Computed values

1. Sn diffusion along the (10-12)[1-210] symmetric tilt grain boundary in hcp Ru: DFT (PBEsol) (remark: the same calculation in r2SCAN missed its lab check) activation enthalpy of diffusion in the [1-210] direction, including any defect formation enthalpy 3.89 eV, activation enthalpy of diffusion in the [10-1-1] direction, including any defect formation enthalpy 4.45 eV, activation energy in the easiest direction minus the bulk value -1.17 eV, effective boundary activation energy with segregation, Q$_{gb}$ + E$_{seg}$, minus the bulk activation energy (lowest-Q direction) -1.72 eV
2. Mg diffusion along the Σ5 (001) twist grain boundary in fcc Al: r2SCAN meta-GGA (remark: this method missed its lab check) activation enthalpy of diffusion in the [310] direction, including any defect formation enthalpy 1.01 eV, activation enthalpy of diffusion in the [-130] direction, including any defect formation enthalpy 1.00 eV, activation energy in the easiest direction minus the bulk value -0.44 eV, effective boundary activation energy with segregation, Q$_{gb}$ + E$_{seg}$, minus the bulk activation energy (lowest-Q direction) -0.69 eV
3. Si diffusion along the coincidence interface of Mo(001) with TiN(001), matched at 8:9 surface cells, rotated by 45°, TiN strained by -0.7% and -0.7%: r2SCAN meta-GGA (remark: this method missed its lab check; an idealized interface) activation enthalpy of diffusion in the [010] direction, including any defect formation enthalpy 3.50 eV, activation enthalpy of diffusion in the [-100] direction, including any defect formation enthalpy 3.50 eV, activation energy in the easiest direction minus the bulk value -0.73 eV, effective boundary activation energy with segregation, Q$_{gb}$ + E$_{seg}$, minus the bulk activation energy (lowest-Q direction) -2.59 eV
4. W diffusion along the Σ3(112)[1-10] symmetric tilt GB in fcc Ir: DFT (PBEsol) (remark: the same calculation in r2SCAN missed its lab check) activation enthalpy of diffusion in the [1-10] direction, including any defect formation enthalpy 3.70 eV, activation enthalpy of diffusion in the [11-1] direction, including any defect formation enthalpy 3.87 eV, activation energy in the easiest direction minus the bulk value -1.46 eV, effective boundary activation energy with segregation, Q$_{gb}$ + E$_{seg}$, minus the bulk activation energy (lowest-Q direction) -1.51 eV
5. Sb diffusion in the fcc Rh matrix, away from grain boundaries: r2SCAN meta-GGA (remark: this method missed its lab check) activation energy for diffusion (including any defect formation energy) 3.36 eV
6. Al diffusion along the Σ19 (116)[1-10] symmetric tilt grain boundary in bcc Mo: r2SCAN meta-GGA (remark: this method missed its lab check; may depend on the cell's width; a lower path may exist) activation enthalpy of diffusion in the [33-1] direction, including any defect formation enthalpy 3.52 eV, activation energy in the easiest direction minus the bulk value -2.93 eV, effective boundary activation energy with segregation, Q$_{gb}$ + E$_{seg}$, minus the bulk activation energy (lowest-Q direction) -3.60 eV
7. Si diffusion along the coincidence interface of Rh(111) with Ti-terminated TiN(111), matched at 16:13 surface cells, rotated by 13.9°, TiN strained by -0.4% and -0.4%: r2SCAN meta-GGA (remark: this method missed its lab check; an idealized interface) activation enthalpy of diffusion in the [-101] direction, including any defect formation enthalpy 2.54 eV, activation enthalpy of diffusion in the [1-21] direction, including any defect formation enthalpy 2.54 eV, activation energy in the easiest direction minus the bulk value -0.31 eV, effective boundary activation energy with segregation, Q$_{gb}$ + E$_{seg}$, minus the bulk activation energy (lowest-Q direction) -0.28 eV
8. in-plane P diffusion along the coincidence interface between Rh(111) and Si-terminated 3C-SiC(111), matched at 4:3 surface cells, rotated by 30°, SiC strained by 0.7% and 0.7%: r2SCAN meta-GGA (remark: this method missed its lab check; an idealized interface) activation enthalpy of diffusion in the [-101] direction, including any defect formation enthalpy 1.90 eV, activation enthalpy of diffusion in the [1-21] direction, including any defect formation enthalpy 1.90 eV, activation energy in the easiest direction minus the bulk value -0.17 eV, effective boundary activation energy with segregation, Q$_{gb}$ + E$_{seg}$, minus the bulk activation energy (lowest-Q direction) -0.85 eV